Simulation summary

r2SCAN+rVV10 gives Y9Sb5O5 (P4/n) a density of 5.82 g cm⁻³, a signed distance to the hull of all other phases (positive above) of -17 meV atom⁻¹, a cohesive energy of 6.03 eV atom⁻¹ and a DOS at the Fermi level of 0.23 per eV per atom. r2SCAN+rVV10 gives ZrFeP (Pnma) a density of 6.83 g cm⁻³, a signed distance to the hull of all other phases (positive above) of 10 meV atom⁻¹, a cohesive energy of 5.86 eV atom⁻¹ and a DOS at the Fermi level of 0.41 per eV per atom. DFT-r2SCAN predicts that AcIr2In2 (P4/nmm) has a density of 12.18 g cm⁻³, a signed distance to the hull of all other phases (positive above) of 61 meV atom⁻¹, a cohesive energy of 5.02 eV atom⁻¹ and a DOS at the Fermi level of 0.41 per eV per atom. DFT-r2SCAN predicts that Dy4Te3S3 (C2) (no spin) has a density of 5.97 g cm⁻³. DFT-r2SCAN predicts that NbFeB3 (Cmcm) has a density of 6.82 g cm⁻³, a signed distance to the hull of all other phases (positive above) of 24 meV atom⁻¹, a cohesive energy of 6.48 eV atom⁻¹ and a DOS at the Fermi level of 0.30 per eV per atom. DFT-r2SCAN predicts that Ta5Mo2 (C2/m) has a density of 15.07 g cm⁻³, a signed distance to the hull of all other phases (positive above) of -3 meV atom⁻¹, a cohesive energy of 7.43 eV atom⁻¹ and a DOS at the Fermi level of 0.80 per eV per atom. r2SCAN+rVV10 gives AgCuGeTe3 (P21/m) a density of 7.07 g cm⁻³, a signed distance to the hull of all other phases (positive above) of 81 meV atom⁻¹, a cohesive energy of 3.15 eV atom⁻¹ and a DOS at the Fermi level of 0.38 per eV per atom. DFT-r2SCAN predicts that UNiGa5 (P4/mmm) has a density of 8.86 g cm⁻³, a signed distance to the hull of all other phases (positive above) of -12 meV atom⁻¹, a cohesive energy of 3.88 eV atom⁻¹ and a DOS at the Fermi level of 0.48 per eV per atom. When YCu3S3 (trigonal, P-3) is measured, the density is 4.7 g/cm³ (pycnometric). DFT-r2SCAN gives YCu3S3 (R-3) a density of 5.10 g cm⁻³, a signed distance to the hull of all other phases (positive above) of -3 meV atom⁻¹ and a cohesive energy of 4.54 eV atom⁻¹. DFT-r2SCAN predicts that Ti53GaC27N27 (P1) has a density of 5.19 g cm⁻³, a signed distance to the hull of all other phases (positive above) of 31 meV atom⁻¹, a cohesive energy of 6.88 eV atom⁻¹ and a DOS at the Fermi level of 0.31 per eV per atom. DFT-r2SCAN predicts that Hf4NiBi2 (I4/mcm) has a density of 12.65 g cm⁻³, a signed distance to the hull of all other phases (positive above) of 10 meV atom⁻¹, a cohesive energy of 5.26 eV atom⁻¹ and a DOS at the Fermi level of 0.87 per eV per atom. Experiment gives Cs2S2O6 (hexagonal) a density of 3.503 g/cm³ (293 K, X-ray). DFT-r2SCAN gives cesium dithionate (Cs2S2O6) (P63mc) a density of 3.47 g cm⁻³, a signed distance to the hull of all other phases (positive above) of 18 meV atom⁻¹ and a cohesive energy of 4.22 eV atom⁻¹. r2SCAN+rVV10 predicts that La5Te4I (R-3m) has a density of 6.56 g cm⁻³, a signed distance to the hull of all other phases (positive above) of 29 meV atom⁻¹, a cohesive energy of 4.96 eV atom⁻¹ and a DOS at the Fermi level of 0.65 per eV per atom. r2SCAN+rVV10 predicts that BaCuSb2 (Cmcm) has a density of 6.72 g cm⁻³, a signed distance to the hull of all other phases (positive above) of 12 meV atom⁻¹, a cohesive energy of 3.66 eV atom⁻¹ and a DOS at the Fermi level of 0.28 per eV per atom. DFT-r2SCAN predicts that Au2SnF8 (C2/m) has a density of 6.30 g cm⁻³, a signed distance to the hull of all other phases (positive above) of 43 meV atom⁻¹ and a cohesive energy of 3.27 eV atom⁻¹. DFT-r2SCAN gives ScPt7 (Fm-3m) a density of 18.82 g cm⁻³, a signed distance to the hull of all other phases (positive above) of 26 meV atom⁻¹, a cohesive energy of 6.00 eV atom⁻¹ and a DOS at the Fermi level of 1.06 per eV per atom.